At the DFT (LDA) level, perovskite SrTiO3 with 1 Ca for Ti and 1 O vacancy in 8 formula units (lowest arrangement found, stress-free, space group P1, pseudocubic axes a ≤ b ≤ c) (remark: the same calculation in r2SCAN+rVV10 missed its lab check; the cell is polar, so this may be a frozen ferroelectric's response; omits the quantum motion that keeps real SrTiO3 non-polar) shows an a-axis soft-mode frequency of 222 cm⁻¹, a soft TO mode frequency for E ∥ b of 87 cm⁻¹, an ω_soft (E ∥ c) of 90 cm⁻¹, a relative weight of the soft mode in the phonon part of the permittivity (E ∥ a) of 0.13, a relative contribution of the soft mode to the lattice dielectric constant along b of 0.18 and a soft-mode fraction of the ionic dielectric constant along c of 0.16.
At the rev-vdW-DF2 level, Mo(C2H5)F2 on the (110) surface of molybdenum shows a shortest Mo_ads–Mo_surf distance of 2.47 Å, a shortest interfacial C–Mo bond, adsorbate C to surface Mo of 2.35 Å, a shortest interfacial H–Mo bond, adsorbate H to surface Mo of 1.97 Å, a shortest interfacial F–Mo bond, adsorbate F to surface Mo of 2.08 Å, a r(Mo–C) within the adsorbate of 2.21 Å and a r(C–H) within the adsorbate of 1.17 Å.
According to DFT-r2SCAN, an H atom (of a hydroxyl; nearest O at 0.982 and 1.74 Å; its O has Ga at 2.09 Å (which has 5 O), In at 2.32 Å (5 O), In at 2.49 Å (6 O)) at interstitial H (charge -1; as a hydroxyl; nearest metals Ga at 2.6 Å, Ga at 2.7 Å, Zn at 2.8 Å, In at 2.9 Å and In at 3.0 Å) in low-density a-InGaZnO4 model with ρ = 5.53 g·cm⁻³ (remark: such values missed their lab check, which had only other elements; a learned potential made the glass; metals trap two of the electrons, and in HSE06 such forms are almost never as stable as charge +1; includes a lasting rearrangement of the glass) has a ²H C_Q of 0.238 MHz and a quadrupolar asymmetry of 0.02.
According to B3LYP-D4/C-PCM, TS2 (aqueous Si–O cleavage by OH⁻, Si(OH)2F-OSi(OH)3 cluster model of SiO2) (4 further explicit waters, etchant at 1 mol/L, associative path; at this point: Si-O breaks) has a Si-O bond distance (bond to the leaving group) of 2.294 Å and an imag. freq. (abs. value) of 148 cm⁻¹.
At the rev-vdW-DF2 level, the cyclo-CH(O)CHCHCHCH adsorption structure on Ru(10-15) shows a shortest interfacial O–Ru bond, adsorbate O to surface Ru of 2.00 Å, a shortest interfacial C–Ru bond, adsorbate C to surface Ru of 2.17 Å, a r(O–C) within the adsorbate of 1.41 Å and a longest C–C bond in the adsorbed species of 1.54 Å.
According to r2SCAN with semicore states, an O atom (bonded to 1 In and 4 Zn at 2.04 to 2.45 Å) in amorphous In-Zn oxide (In:Zn = 1:3) (defect-free, quenched sample 2) (remark: such values missed their lab check; a learned potential made the glass) has a ¹⁷O C_Q of -3.01 MHz.
According to LDA on r2SCAN+rVV10 geometries, a free-standing HfO2 slab (parent phase: polar orthorhombic Pca21, orientation: (001), cation layers: 6) (polar axis along c, 1×2 supercell (52 Å²) with 2 OH⁻ adsorbed on the positive surface and 2 H⁺ on the negative surface, 2 La substituting for Hf and 1 oxygen vacancy, dopants in the outermost cation layer of the positive polar surface) (remark: the same calculation in r2SCAN+rVV10 missed its lab check; the doped film is only metastable with the dopants in the middle) has an energy of segregation from the slab's innermost layers (negative when energetically favourable) of -0.843 eV per La.
According to B2GP-PLYP-D3(BJ)//ωB97X-D3(BJ), the gas-phase dissociative electron attachment e⁻ + PH2F → PH2 + F⁻ (remark: not checked against measurements) has a 0 K thermochemical threshold energy of 1.31 eV.
At the PBEsol ΔSCF on r2SCAN+rVV10 geometries level, an N atom (in H6NSi2; bonded to 2 Si, and to Si of the surface) of reacted trisilylamine (split into H6NSi2 (on Si) and SiH3 (on O)) on dried amorphous SiO2, with strained, exposed Si and 1.4 free OH per nm² (coverage 0.69 per nm²) (remark: not checked against measurements; one small patch, and a learned potential made the glass; the surface is metastable, as it has a lower form; other products may be lower) shows a N 1s binding energy shift relative to N bonded to 3 Si in gas-phase SiH3(NSi2H6) of -0.32 eV.
According to r2SCAN+rVV10, a shorted FeCAP made of (111)-oriented Pca21 HfO2 and (0001)-oriented, nitrogen-terminated MoN electrodes (6 cation planes thick, NiAs-type MoN strained to fit the film, abrupt single-domain model, polarization counted from cubic fluorite, at the interface that the polarization points toward) (remark: not checked against measurements; the electrode is strained by up to 5.9%; an electrode reconstructed) has a N_contacts/A for O(film)–N(electrode) of 4.5 per nm², a shortest O(film)–N(electrode) distance of 1.35 Å, a mean separation of film O and electrode N atoms in contact across the interface of 1.36 Å, a N_contacts/A for Hf(film)–N(electrode) of 15.6 per nm², a shortest Hf(film)–N(electrode) distance of 2.26 Å and a mean separation of film Hf and electrode N atoms in contact across the interface of 2.52 Å.
According to DFT-HSE06, dual cation-doped m-HfO2 (P21/c) with La on 3.12% and Al on 3.12% of cation sites and charge-compensating vacancies on 1.56% of O sites (relaxed lattice parameters and positions (zero stress), one Hf30LaAlO63 SQS, no configurational averaging) (remark: not checked against measurements) has a calculated energy band gap (counting any defect levels) of 5.11 eV.
According to rev-vdW-DF2 with HSE06 band edges, a boron interstitial in c-In2O3 (Δμi = 0 for all elements, relative to the elemental phases) (remark: a lower state may be missing; an unsure finite-size correction; not checked against measurements) has a ΔHf (EF = E_VBM + Eg/2) of -4.09 eV and a stable charge state q at midgap EF of 3 e.
At the r2SCAN with half a core hole level, an O atom (neighbours Ga at 1.86 Å (which has 4 O), Ga at 1.90 Å (4 O), Ga at 1.92 Å (4 O); 2.61 Å from the defect) at an O vacancy (charge 0; the missing O was bonded to 2 In and 1 Ga; nearest metals In at 1.6 Å, In at 1.8 Å, Ga at 2.2 Å, Ga at 3.6 Å and Ga at 3.7 Å) in amorphous ternary oxide containing indium and gallium in a mole ratio of 1 to 1 (broadening of 1 eV, energy axis shifted so the ZnO peak matches experiment) (remark: such values missed their lab check; a learned potential made the glass) shows an oxygen K-edge photoabsorption onset (defined by σ reaching 0.25 Mb) of 533.45 eV, an O K-edge XAS centroid (528–548 eV) of 538.99 eV, an energy position of peak 1 of 2 in the O K-edge X-ray absorption near-edge structure of 537.5 eV and an O K-edge absorption peak energy (2nd of 2 peaks) of 543.1 eV.
At the DD-PBE0 on HSE06 geometries level, the complex formed by a boron substitutional and a cobalt interstitial in Si (charge 0, spin 1, about C3v symmetry, nucleus: Si with 1 B at 2.09 Å and 3 Si at 2.39 Å, 4.26 Å from the atom with the most spin) (remark: the isotropic part lacks core polarization) shows an isotropic part of the ²⁹Si hyperfine tensor of 3.95 MHz and a silicon-29 dipolar hyperfine coupling constant (A∥ − A_iso)/2 of -0.22 MHz.
According to ωB97M-V//ωB97X-D3(BJ), the gas-phase dissociation 2-C5F8 → CF3CF2CCCF2 + F (parent molecule: octafluoro-2-pentyne) (remark: not checked against measurements) has a BDE(0 K) of 4.87 eV.
According to LC-ωPBE-D3(BJ)/SMD//B3LYP-D4 with no outer waters, the aqueous conversion of [Fe(C2H8N2)2(H2O)2]³⁺ (octahedral, doublet, ligand bound by 4 amine N) to [Fe(C2H9N2)2(OH)2(H2O)2]³⁺ (octahedral, sextet, ligand bound by 2 amine N, protonated at amine N ×2) (balanced by liquid water; ligand, in any protonation state: ethylenediamine) (remark: not checked against measurements) has a standard Gibbs energy difference (products − reactants) at 25 °C of 13.5 kJ/mol.
At the ωB97M-V//ωB97X-D3(BJ) level, the removal of OCH2CF3 from gaseous SiH3(OCH2CF3) to leave SiH3 (remark: not checked against measurements) shows a BDE(0 K) of 4.76 eV.
At the DFT-r2SCAN level, the Σ3 (112) symmetric tilt grain boundary about the [1-10] axis in CsCl-type NiAl, with Co substituting for Ni (boundary loaded with 4.98 solute atoms per nm²) (remark: the solute's site lies off the boundary plane) shows a minimum Co-Al internuclear distance of 2.44 Å, a minimum Co-Ni internuclear distance of 2.85 Å and a dilation normal to the GB plane relative to the clean GB of 0.01 Å.
At the B2GP-PLYP-D3(BJ)//ωB97X-D3(BJ) level, gaseous BH2(OH2) (name: aquadihydridoboron) (remark: not checked against measurements; the neutral has a lower form) shows an IE_v of 6.62 eV, an adiabatic IP of 5.53 eV and an adiabatic electron affinity (optimised anion fragmented but still loosely held together) of 3.55 eV.
At the rev-vdW-DF2 with spin-orbit coupling level, an antiparallel SnSe2 homobilayer with the stacking sequence AbC AcB (biaxially strained by +4%, stacking written from the bottom layer up, anion sites capitalized) (remark: not checked against measurements) shows an atom-averaged electrostatic potential of the upper layer minus that of the lower layer of 50.0 mV.
At the optB88-vdW on rev-vdW-DF2 geometries level, an ordered monolayer of the amine C8H19N (R-NH2 → RNH2*, R = octyl) on pristine TiN(100) (coverage 3.2 molecules nm⁻², 2 per surface cell) (remark: not checked against measurements; noisy by about 0.05 eV) shows a work function of the bare surface of 3.19 eV.
According to scalar-relativistic ωB97M-V, an isolated Ca⁰–Tc⁰ atom pair (head-on impact, CM-frame energies, lowest electronic state obtained) (remark: not checked against measurements) has a classical turning point at 1 eV of 1.922 Å, a classical turning point at 3 eV of 1.740 Å, a classical turning point at 10 eV of 1.510 Å, a classical turning point at 30 eV of 1.292 Å, a classical turning point at 100 eV of 1.028 Å and a classical turning point at 300 eV of 0.805 Å.
According to PBEsol on r2SCAN geometries, In_i in CDO (SiCOH), CH3/Si = 2/3 (energetically preferred site of each cell, arithmetic mean over cells) (remark: not checked against measurements; the glass is a bond-switching model; inside a band) has a (+1/+2) charge transition level above the VBM of -0.69 eV.
According to DD-r2SCAN, interstitial Au in monoclinic HfO2 (P21/c) (in its lowest form at each charge) (remark: not checked against measurements) has a (+1/+3) charge transition level above the VBM of 2.55 eV, a pressure coefficient of ε(+3/+1) − EV of -6 meV/GPa and a d(EC − ET)/dp, +3/+1 level of 13 meV/GPa.